Calculated properties

* Pt3Bi4Te2 [P31m]: DFT (r2SCAN) (remark: on (0001)) r2SCAN potential of zero charge E_pzc -0.50 V, double-layer capacitance (r2SCAN) 17.7 μF/cm²
* Pd3Pb2S2 [R-3m]: DFT (r2SCAN) (remark: on (0001)) r2SCAN potential of zero charge E_pzc -0.32 V, double-layer capacitance (r2SCAN) 14.7 μF/cm²
* Sn3Sb4 [R-3m]: DFT (r2SCAN) (remark: on (0001)) r2SCAN potential of zero charge E_pzc -0.45 V, double-layer capacitance (r2SCAN) 14.8 μF/cm²
* DyPd7Au4 [P-1], face: (0 0 1): DFT (r2SCAN) (remark: on (001)) r2SCAN potential of zero charge E_pzc 0.36 V, double-layer capacitance (r2SCAN) 14.1 μF/cm²
* Pd3Te4 [R-3m]: DFT (r2SCAN) (remark: on (0001)) r2SCAN potential of zero charge E_pzc 0.17 V, double-layer capacitance (r2SCAN) 14.0 μF/cm²